DD-RSH-CAM predicts that Zn on Mo's site in 2H-MoS2 (space group P63/mmc) (remark: this charge state isn't settled) has a d_min(Zn–S), q = -4 of 2.44 angstrom and an off-center distance of the Zn dopant, charge state -4 of 0.02 angstrom.
DD-RSH-CAM gives Zn on Cd's site in wurtzite CdS (space group P63mc) a d_min(Zn–S), q = +2 of 2.26 angstrom, an off-center distance of the Zn dopant, charge state +2 of 0.48 angstrom, a d_min(Zn–S), q = 0 of 2.38 angstrom and an off-center distance of the Zn dopant, charge state 0 of 0.01 angstrom.